Compound  Theory  Remark  Thermodynamic threshold energy at 0 K [eV]
MoH(CO)⁻ formation through loss of neutral CO in DEA to gaseous MoH(CO)₂  PBE0-D3(BJ)//ωB97X-D3(BJ)  not checked against measurements; a ground state's spin is unsure  0.82
the gas-phase dissociative electron attachment e⁻ + FeI → Fe⁻ + I  r2SCAN-D4//ωB97X-D3(BJ)  not checked against measurements; includes a large, rough spin-orbit shift; a ground state's spin is unsure  2.12
gas-phase dissociative ionization e⁻ + Se(OEt) → Se + OEt⁺ (rearranged) + 2 e⁻  CCSD(T)//ωB97X-D3(BJ)  not checked against measurements  8.70
gas-phase dissociative ionization e⁻ + FeCp(SiH3)(CO) → FeCp(SiH3)⁺ (rearranged) + CO + 2 e⁻  B2GP-PLYP-D3(BJ)//ωB97X-D3(BJ)  not checked against measurements; spin-contaminated  8.44